| compound | symmetry | method | bulk modulus under hydrostatic loading [GPa] |
|---|---|---|---|
| lanthanum bismuth indium selenide (LaBiIn2Se4) | P2/m, no. 10 | r2SCAN+rVV10 | 39.0 |
| LaMgB3O7 | Cmme | r²SCAN | 196 |
| calcium aluminum sulfide (CaAl2S4) | Pnma, no. 62 | r²SCAN | 60.8 |
| Ga5As3S3 | Pmm2, no. 25 | r²SCAN | 51.0 |
| Ba2Sr3Al6 | P-6m2 | r²SCAN | 33.4 |
| Mg2CoSn2 | P21/m | r²SCAN | 57.0 |
| HfV4W intermetallic | F-43m, no. 216 | r²SCAN | 198 |
| calcium gallium oxide (Ca6Ga2O) | P21/c, no. 14 | r²SCAN | 27.3 |